Computed values

When Ag2In3 (C2/m) is calculated with rev-vdW-DF2 (remark: doubtful: it includes the strain energy of another functional's geometry), the E_form is 0.02 eV per atom.
When Al_Zn in Cu6ZnO8 (Fm-3m) (1/4 substitution) is calculated with LDA+U, the density of states N(E) averaged over approximately E_F ± 0.4 eV is 0.435 states/eV per atom.